First-principles data

tetragonal CaHf4Zn5 [P4/mmm] | HSEsol | calculated energy band gap: 0.00 eV
TaNbWRu [F-43m] | HSE06 | calculated energy band gap: 0.00 eV
In2TeSe [P-3m1], sheet, 1 layer | GW (G0W0@HSE06) | calculated energy band gap: 2.64 eV
Cd5S3Se2 [Cm], (010) surface, 6.3 Å film | HSE06@PBE | calculated energy band gap: 2.47 eV